DFT results

low-density amorphous InGaZnO4 (5.24 g/cm³), Zn atom (neighbours O at 1.87, 1.88 and 1.94 Å; nearest metal Ga at 2.68 Å; 2.35 Å from the defect) at an O vacancy (charge +1; the missing O was bonded to 1 In, 1 Ga and 1 Zn; nearest metals Ga at 1.6 Å, Zn at 2.4 Å, In at 3.3 Å, Zn at 3.3 Å and Zn at 3.4 Å)
functional: HSE06 on r2SCAN geometries
remark: a learned potential made the glass; this form is never the stable one in HSE06
s-projected atomic spin population (PAW sphere): 0.003 electrons
p-projected spin density integrated over the atomic PAW sphere: 0.010 electrons
l = 2 spin population in the atom's PAW augmentation sphere: 0.011 electrons